With LAK on r2SCAN geometries, we obtain for Sn-doped AlP (F-43m, 7.6×10²⁰ cm⁻³, 3.12% of Al sites substituted) (periodically repeated neutral dopants, lattice constants fixed at the undoped r2SCAN values, no SOC) (remark: not checked against measurements) an EV(doped) − EV(undoped) with the host cores aligned of -0.042 eV, a band-unfolding weight of the VBM state of 99 %, a Sn character at the top of the valence band of 0.8 %, an energy shift of the bottom of the conduction band on doping, with the cores of the host atoms lined up of -0.059 eV, a fraction of spectral weight preserved at the conduction band edge of 99 % and a projection of the CBM state onto Sn of 5.5 %.

With LAK on r2SCAN geometries, we obtain for AlAs (F-43m) with 6.25% of the As atoms replaced by Se (1.4×10²¹ cm⁻³) (periodically repeated neutral dopants, lattice constants fixed at the undoped r2SCAN values, no SOC) (remark: not checked against measurements) an EV(doped) − EV(undoped) with the host cores aligned of -0.114 eV, a band-unfolding weight of the VBM state of 96 %, a Se character at the top of the valence band of 2.3 %, an energy shift of the bottom of the conduction band on doping, with the cores of the host atoms lined up of -0.060 eV, a fraction of spectral weight preserved at the conduction band edge of 99 % and a projection of the CBM state onto Se of 4.1 %.

With HSE06 on r2SCAN geometries, we obtain for Ge-doped AlAs (F-43m, 6.8×10²⁰ cm⁻³, 3.12% of Al sites substituted) (periodically repeated neutral dopants, lattice constants fixed at the undoped r2SCAN values, no SOC) (remark: not checked against measurements) an EV(doped) − EV(undoped) with the host cores aligned of -0.016 eV, a band-unfolding weight of the VBM state of 100 %, a Ge character at the top of the valence band of 0.7 %, a minority-minus-majority spin splitting of the valence band maximum (VBM) of 0.014 eV, an energy shift of the bottom of the conduction band on doping, with the cores of the host atoms lined up of -0.023 eV and a fraction of spectral weight preserved at the conduction band edge of 99 %.

With HSE06 on r2SCAN geometries, we obtain for MgZnO2 (Pmc21) with 6.25% of the Mg sites occupied by W (1.3×10²¹ cm⁻³) (long-range-ordered alloy, q = 0 dopant with periodic images, r2SCAN lattice of the undoped host, site point group m, no SOC) (remark: not checked against measurements; another form is close in energy, and other methods may prefer it) an EV(doped) − EV(undoped) with the host cores aligned of -0.041 eV, a band-unfolding weight of the VBM state of 87 %, a W character at the top of the valence band of 0.1 % and a minority-minus-majority spin splitting of the valence band maximum (VBM) of 0.005 eV.

With r²SCAN, we obtain for ZnSe (F-43m) with 6.25% of the Zn atoms replaced by Ga (1.4×10²¹ cm⁻³) (periodically repeated neutral dopants, lattice constants fixed at the undoped r2SCAN values, no SOC) (remark: not checked against measurements; its carriers are neither clearly free nor bound) an EV(doped) − EV(undoped) with the host cores aligned of -0.034 eV, a band-unfolding weight of the VBM state of 99 %, a Ga character at the top of the valence band of 0.5 % and a minority-minus-majority spin splitting of the valence band maximum (VBM) of 0.020 eV.

With TASK on r2SCAN geometries, we obtain for β-Ga2O3 (C2/m) with Ta on 2.5% of the Ga sites (9.5×10²⁰ cm⁻³) (periodic array of neutral dopants, site beside 6 O, at the undoped r2SCAN lattice, site symmetry m, no spin-orbit coupling) (remark: not checked against measurements) an EV(doped) − EV(undoped) with the host cores aligned of -0.047 eV, a band-unfolding weight of the VBM state of 96 %, a Ta character at the top of the valence band of 0.0 %, a minority-minus-majority spin splitting of the valence band maximum (VBM) of 0.000 eV, an energy shift of the bottom of the conduction band on doping, with the cores of the host atoms lined up of 0.007 eV and a fraction of spectral weight preserved at the conduction band edge of 92 %.

Calculations on BAs (F-43m) with 6.25% of the As atoms replaced by C (2.3×10²¹ cm⁻³) (periodically repeated neutral dopants, lattice constants fixed at the undoped r2SCAN values, no SOC) with r²SCAN (remark: not checked against measurements) yield an EV(doped) − EV(undoped) with the host cores aligned of 0.118 eV, a band-unfolding weight of the VBM state of 95 %, a C character at the top of the valence band of 3.7 %, an energy shift of the bottom of the conduction band on doping, with the cores of the host atoms lined up of 0.123 eV, a fraction of spectral weight preserved at the conduction band edge of 98 % and a projection of the CBM state onto C of 0.6 %.

Calculations on C2/m β-Ga2O3 with 1.67% As substitution on the Ga sublattice (6.3×10²⁰ dopants/cm³) (ordered array of neutral impurities, 6 nearest-neighbor O, pure host's r2SCAN lattice, local symmetry Cs, spin-orbit coupling neglected) with TASK on r2SCAN geometries (remark: not checked against measurements; another form is close in energy, and other methods may prefer it) yield an EV(doped) − EV(undoped) with the host cores aligned of -0.016 eV, a band-unfolding weight of the VBM state of 97 %, an As character at the top of the valence band of 0.0 %, an energy shift of the bottom of the conduction band on doping, with the cores of the host atoms lined up of 0.133 eV, a fraction of spectral weight preserved at the conduction band edge of 91 % and a projection of the CBM state onto As of 1.5 %.

With TASK on r2SCAN geometries, we obtain for SiC (polytype 4H, P63mc) with 7.6×10²⁰ cm⁻³ of S impurities at 1.56% occupancy of the C sublattice (q = 0 dopants repeated periodically, hexagonal site bonded to 4 Si, r2SCAN lattice constants of the undoped host, Cₛ site symmetry, spin-orbit omitted) (remark: not checked against measurements; another form is close in energy, and other methods may prefer it) an EV(doped) − EV(undoped) with the host cores aligned of -0.029 eV, a band-unfolding weight of the VBM state of 97 %, a S character at the top of the valence band of 1.3 %, an energy shift of the bottom of the conduction band on doping, with the cores of the host atoms lined up of -0.030 eV, a fraction of spectral weight preserved at the conduction band edge of 79 % and a projection of the CBM state onto S of 1.8 %.

Calculations on InN (P63mc) with S on 2.78% of the N sites (8.9×10²⁰ cm⁻³) (periodic array of neutral dopants, at the undoped r2SCAN lattice, no spin-orbit coupling) with LAK on r2SCAN geometries (remark: not checked against measurements) yield an EV(doped) − EV(undoped) with the host cores aligned of -0.042 eV, a band-unfolding weight of the VBM state of 97 %, a S character at the top of the valence band of 0.6 %, an energy shift of the bottom of the conduction band on doping, with the cores of the host atoms lined up of -0.006 eV, a fraction of spectral weight preserved at the conduction band edge of 99 % and a projection of the CBM state onto S of 0.8 %.

With r²SCAN, we obtain for SiGe (F-43m) with Tl on 1.56% of the Si sites (3.7×10²⁰ cm⁻³) (ordered alloy, periodic array of neutral dopants, at the undoped r2SCAN lattice, no spin-orbit coupling) (remark: not checked against measurements) an EV(doped) − EV(undoped) with the host cores aligned of 0.147 eV, a band-unfolding weight of the VBM state of 80 %, a Tl character at the top of the valence band of 5.8 %, an energy shift of the bottom of the conduction band on doping, with the cores of the host atoms lined up of 0.025 eV, a fraction of spectral weight preserved at the conduction band edge of 98 % and a projection of the CBM state onto Tl of 0.5 %.

With r²SCAN, we obtain for Zn-doped AlP (F-43m, 7.6×10²⁰ cm⁻³, 3.12% of Al sites substituted) (periodically repeated neutral dopants, lattice constants fixed at the undoped r2SCAN values, no SOC) (remark: not checked against measurements) an EV(doped) − EV(undoped) with the host cores aligned of 0.124 eV, a band-unfolding weight of the VBM state of 90 %, a Zn character at the top of the valence band of 4.0 %, an energy shift of the bottom of the conduction band on doping, with the cores of the host atoms lined up of 0.070 eV, a fraction of spectral weight preserved at the conduction band edge of 99 % and a projection of the CBM state onto Zn of 1.2 %.

With r²SCAN, we obtain for I-doped ZnSe (F-43m, 3.4×10²⁰ cm⁻³, 1.56% of Se sites substituted) (periodically repeated neutral dopants, lattice constants fixed at the undoped r2SCAN values, no SOC) (remark: not checked against measurements) an EV(doped) − EV(undoped) with the host cores aligned of -0.020 eV, a band-unfolding weight of the VBM state of 98 %, an I character at the top of the valence band of 0.5 %, an energy shift of the bottom of the conduction band on doping, with the cores of the host atoms lined up of -0.015 eV, a fraction of spectral weight preserved at the conduction band edge of 99 % and a projection of the CBM state onto I of 0.5 %.

Calculations on GaSb (F-43m) with 6.25% of the Sb atoms replaced by C (1.1×10²¹ cm⁻³) (non-SOC calculation, ordered array of charge-neutral dopants, undoped r2SCAN+rVV10 cell parameters) with LAK on r2SCAN geometries (remark: not checked against measurements) yield an EV(doped) − EV(undoped) with the host cores aligned of 0.022 eV, a band-unfolding weight of the VBM state of 91 %, a C character at the top of the valence band of 2.3 %, an energy shift of the bottom of the conduction band on doping, with the cores of the host atoms lined up of -0.465 eV, a fraction of spectral weight preserved at the conduction band edge of 80 % and a projection of the CBM state onto C of 4.9 %.

Calculations on Pb-doped GaAs (F-43m, 6.9×10²⁰ cm⁻³, 3.12% of Ga sites substituted) (periodically repeated neutral dopants, lattice constants fixed at the undoped r2SCAN values, no SOC) with LAK on r2SCAN geometries (remark: not checked against measurements; its carriers are neither clearly free nor bound) yield an EV(doped) − EV(undoped) with the host cores aligned of 0.008 eV, a band-unfolding weight of the VBM state of 98 %, a Pb character at the top of the valence band of 1.4 % and a minority-minus-majority spin splitting of the valence band maximum (VBM) of 0.019 eV.

Calculations on rutile GeO2 (P42/mnm) with Sb at 2.08% of the Ge positions and a dopant density of 7.5 × 10²⁰ /cm³ (periodically repeated neutral dopants, lattice constants fixed at the undoped r2SCAN values, no SOC) with LAK on r2SCAN geometries (remark: not checked against measurements) yield an EV(doped) − EV(undoped) with the host cores aligned of -0.035 eV, a band-unfolding weight of the VBM state of 98 %, a Sb character at the top of the valence band of 0.0 %, an energy shift of the bottom of the conduction band on doping, with the cores of the host atoms lined up of -0.067 eV, a fraction of spectral weight preserved at the conduction band edge of 99 % and a projection of the CBM state onto Sb of 3.3 %.